Simulation summary

* cubic SrLaIr₄ (space group No. 216): DFT-r2SCAN nearest-neighbour Ir–Ir distance 2.72 angstrom, La–Ir nearest-neighbor distance 3.19 angstrom, Sr–Ir nearest-neighbor distance 3.19 angstrom
* Cs2TiI2Br4 (space group I4/mmm): r²SCAN+rVV10 in-plane (ab) electron effective mass 3.4 m₀, electron effective mass along c 1.7 m₀